Simulation summary

At the PBEsol ΔSCF on r2SCAN+rVV10 geometries level, an F atom (bonded to C; one of 6 alike) of intact adsorbed hexafluoroacetylacetone (enol) on clean (110) surface of In0.5Ga0.5As (coverage 0.69 per nm²) (remark: its lab check passed, but had no case like this; the alloy is an ordered stand-in) shows a F 1s binding energy (referenced to the vacuum level of the adsorbate-free surface, calibrated to one measured line) of 692.55 eV. According to HSE06 on r2SCAN geometries, an H on metal at an O vacancy holding one H (charge -1; with two electrons trapped on metals) in amorphous InGaZnO4 of low density (5.24 g/cm³) (remark: such values missed their lab check, which had only other elements; a learned potential made the glass; some sites may ionize in a larger cell; some sites include a lasting rearrangement of the glass; most sites are probably less stable than at charge +1) has a site-averaged ²H quadrupolar coupling magnitude abs(C_Q) over 7 sites bonded to 1 In and 1 Zn of 0.062 MHz and a mean magnitude of the nuclear quadrupole coupling constant C_Q of ²H over the 3 sites bonded to 2 Zn of 0.070 MHz. At the rev-vdW-DF2 level, the reaction H2O* → OH* + H* on Ru(10-15) precovered with 1.8 PhEt per nm² (1.69 nm² cell, PhEt: ethylbenzene) (remark: this method missed its lab check on clean surfaces' barriers) shows an Ea from the adsorbed reactant of 0.66 eV and a reverse activation barrier from the separately adsorbed products of 1.54 eV. At the RPBE level, germanium (#194) (hexagonal-diamond structure) shows a length of lattice vector a of 4.098 Å and a c-axis length of 6.754 Å. According to ωB97M-V//r2SCAN+rVV10 with a CCSD(T) cluster correction, the etch step (*O)2SiF2 + HF(g) + NH3(g) → (*O)SiF3 + *OH + NH3(g) (HF breaking the Si-O back bond, with NH3 as the proton's relay; once the site has reacted with 1 HF) on amorphous SiO2 with 4.1 OH per nm² (at a site where one Si atom starts bonded to F at 1.57, F at 1.57, O at 1.61, O at 1.61 Å, 1.45 nm² cell) (remark: r2SCAN+rVV10 missed its lab check on barriers; one patch of a glass that a learned potential made; one site of one small amorphous model; the surface is metastable, as it has a lower form) has a forward activation barrier starting from the adsorbed reactant of 0.58 eV, a transition-state energy relative to the separated reactants of -0.78 eV and an energy barrier of the back reaction from an intermediate of 0.34 eV. At the DFT-r2SCAN level, an extra Ar atom in amorphous Ti37Al27C36 (mean over cells) (remark: not checked against measurements; a site's energy may be too low, if the glass itself settled; a most stable site has a host atom moved to another place, and a lower one may have been missed; the glass itself settled at a site, which makes this unsure; a learned potential made the glass) shows a zero-point correction to the solution energy at the most stable site (from Ar gas) of 0.03 eV. At the DFT-HSE06 level, Zr-site Pd in HZO (#4) (an ordered alloy) (remark: this charge state isn't settled) shows a shortest Pd–O bond length, q = -4 of 2.06 Å and a Pd displacement from the ideal lattice site, charge state -4 of 1.19 Å. At the r2SCAN ΔSCF on r2SCAN+rVV10 geometries level, a Ru atom (in C5H5Ru; bonded to 5 C, and to O and 2 Pt of the surface) of the adsorbed product of the step RuCp2 → Ru(C5H5)* + C5H5* on Pt(111), with a quarter layer of O in fcc hollows (2×2) (coverage 0.94 per nm²) (remark: not checked against measurements; the program warned about the relaxation's electronic state; the product may have lower forms; less sure for a transition metal in a compound) shows a core-level Ru 3d5/2 binding-energy shift (relative to Ru bonded to 10 C in gaseous RuCp2, after adding the adsorbate-free surface's work function) of 0.36 eV, an initial-state part of the Ru 3d5/2 shift (relative to Ru bonded to 10 C in gaseous RuCp2, after adding the adsorbate-free surface's work function) of 3.48 eV and a final-state (screening) part of the Ru 3d5/2 shift (relative to Ru bonded to 10 C in gaseous RuCp2, after adding the adsorbate-free surface's work function) of -3.12 eV. According to DFT-HSE06, a pair made of O-site N and Zr-site Ta in monoclinic zirconia (#14) (charge +1, spin 1/2, on the O site with 3 Zr at a mean 2.09 Å, about C1 symmetry, nucleus: O with 3 Zr at 2.03 to 2.18 Å, 2.81 Å from the atom with the most spin) (remark: this charge is never the stable one) has a site-projected net spin of p character (PAW sphere) of 0.024 electrons. At the DFT-HSE06 level, B on Al's site next to Y on Al's site in wurtzite AlN (P63mc) (charge -1, spin 1/2, about Cs symmetry, nucleus: Al with 4 N at 1.88 to 1.92 Å and 1 B at 2.39 Å, 2.39 Å from the atom with the most spin, mean of 2 alike) shows a net spin within the atom's Voronoi cell of 0.077 electrons, an atomic s spin population ρs (PAW sphere) of -0.001 electrons, a site-projected net spin of p character (PAW sphere) of 0.014 electrons and a d contribution to the site's PAW-sphere spin magnetisation of 0.017 electrons. At the rev-vdW-DF2 level, the reaction Cu(hfac)2(g) + 5 H2(g) + 8 O2(g) → Cu(s) + 10 CO2(g) + 12 HF(g) (hfac: hexafluoroacetylacetonate) (remark: this method missed its lab check, putting depositions too far uphill) shows a reaction energy (electronic) of -39.52 eV, a reaction Gibbs energy at 200 °C with all gaseous species at partial pressures of 1 bar of -44.84 eV, a reaction Gibbs energy at 300 °C with all gaseous species at partial pressures of 1 bar of -46.06 eV and a reaction Gibbs energy at 400 °C with all gaseous species at partial pressures of 1 bar of -47.28 eV. According to DFT-r2SCAN, an O atom (bonded to 3 In and 1 Ga; 3.12 Å from the defect) at an O vacancy with one H 2.6 Å away (charge -1; as H on metal; the missing O was bonded to 3 In and 1 Zn; the metals nearest to the vacant site are Ga at 1.7 Å, In at 1.7 Å, In at 2.5 Å, In at 2.9 Å and Zn at 3.2 Å) in amorphous In-Ga-Zn oxide (In:Ga:Zn = 4:1:1) (remark: such values missed their lab check; a learned potential made the glass; metals trap two of the electrons, and in HSE06 such forms are almost never as stable as charge +1; the sign means little, as η is near 1) has a ¹⁷O quadrupolar coupling constant C_Q of 2.54 MHz and an EFG asymmetry parameter η of 0.97.